Calculations on the reaction Ru(CH3C(O)CC(CH3)O)(acac)* → Ru(acac)* + CH3C(O)CC(CH3)O* on Al-terminated RuAl(100) (acac: acetylacetonate) with harmonic transition-state theory on RPBE//rev-vdW-DF2 yield a log₁₀ of the forward rate constant kf (s⁻¹) at 200 °C of 3.6, a log₁₀ of the forward rate constant kf (s⁻¹) at 300 °C of 5.4, a log₁₀ of the forward rate constant kf (s⁻¹) at 400 °C of 6.7 and a log₁₀(k_−1/s⁻¹), reverse step, per site with θ = 1 for each reacting adsorbate, T = 300 °C of 4.0.

With harmonic transition-state theory on RPBE//rev-vdW-DF2, we obtain for the step Ir(cyclo-C(CH2)CHCHCHCH)* → Ir* + cyclo-C(CH2)CHCHCHCH* on Ir(211) + 3.7 O/nm² (slab area 1.09 × 10⁻¹⁴ cm² per cell) (remark: the barrier may be far too high, as the path may not begin at the reactant's lowest pose; the layer rearranges into a higher form than its reference, and a lower one may exist; DFT didn't follow the whole path) a log₁₀ of the forward rate constant kf (s⁻¹) at 200 °C of -10.0, a log₁₀ of the forward rate constant kf (s⁻¹) at 300 °C of -6.1, a log₁₀ of the forward rate constant kf (s⁻¹) at 400 °C of -3.4 and a log₁₀(k_−1/s⁻¹), reverse step, per site with θ = 1 for each reacting adsorbate, T = 300 °C of 2.5.